First-principles data

compound, symmetry, method, result
Ba2AuGe, Amm2, DFT (PBE), formation enthalpy -0.60 eV per atom
lithium palladium hydride LiPdH, P4/mmm, DFT (PBEsol), theoretical density 6.50 g/cm³; total density of states (TDOS) at EF 0.18 per eV per atom
barium protactinium oxide BaPaO3, Pm-3m, r2SCAN meta-GGA, calculated energy gap 0.29 eV
lithium strontium oxide Li2SrO2, P-3m1, r2SCAN meta-GGA, cell volume per atom 12.0 Å³/atom